First-principles data

## β-Si3N4(0001) with 6.0 OH and 6.0 NH per nm², carrying the product of O-H* + Ru(tmm)(CO)3 → O-Ru(CO)3(tmm·H)*, H2 adsorbed, 1.50 nm² supercell
rev-vdW-DF2//r2SCAN+rVV10 results
remark: not checked against measurements; the slab has a lower form
energy change on adsorption of the intact molecule (negative if bound): -0.08 eV

## amorphous SiO2 with 4.1 OH per nm², carrying the product of O-H* + RuCpEt(CO)2 → O-Ru(C5H5)(CO)2* + C2H6, H2 adsorbed, 1.45 nm² supercell
r2SCAN+rVV10 results
remark: not checked against measurements; one patch of a glass that a learned potential made; the precursor's own reaction is doubtful; the slab has a lower form
energy change on adsorption of the intact molecule (negative if bound): -0.10 eV

## pristine (100) surface of TiN, N,N-dimethylaniline adsorbed, 1.16 nm² supercell
rev-vdW-DF2//r2SCAN+rVV10 results
remark: not checked against measurements
energy change on adsorption of the intact molecule (negative if bound): -1.21 eV

## clean (0001) surface of ruthenium, tetrakis(dimethylamido)hafnium adsorbed on a full inhibitor layer of butylamine (bound by BuNH2 → C4H10N* + ½ H2; 2.5 per nm²), less one molecule per cell,, 1.57 nm² supercell
r2SCAN+rVV10 results
remark: not checked against measurements
energy change on adsorption of the intact molecule (negative if bound): -1.90 eV

## amorphous Al$_2$O$_3$ with no terminating surface groups, tetrakis(dimethylamido)hafnium adsorbed on a full inhibitor layer of (dimethylamino)trimethylsilane (bound by SiMe3(NMe2) → SiC4H12N* + CH3*; 0.9 per nm²), 1.11 nm² supercell
optB88-vdW//r2SCAN+rVV10 results
remark: not checked against measurements; one patch of a glass that a learned potential made
energy change on adsorption of the intact molecule (negative if bound): -1.41 eV